Calculations on the added Hf atom (originally bonded to 6 F) carrying 1 CO on HfF4(100) with a single extra HfF4 formula unit (simulation cell with a 1.52 nm² cross-section parallel to the surface) with r2SCAN+rVV10 yield a Bader charge of the Hf atom of 2.86 e, a total Bader charge of the ligands of 0.07 e, an outward displacement of the Hf atom of 0.11 Å, a length of the Hf atom's shortest bond to the surface of 2.06 Å and a number of the Hf atom's remaining bonds to the surface of 4.
With r2SCAN+rVV10, we obtain for a top Hf atom (originally bonded to 6 F) carrying 2 NH3 on HfOF2 in the amorphous phase (simulation cell with a 1.39 nm² cross-section parallel to the surface) (remark: a state may be metastable; one site of one small amorphous model) a Bader charge of the Hf atom of 2.81 e, a total Bader charge of the ligands of 0.26 e, an outward displacement of the Hf atom of 0.11 Å, a length of the Hf atom's shortest bond to the surface of 2.06 Å and a number of the Hf atom's remaining bonds to the surface of 5.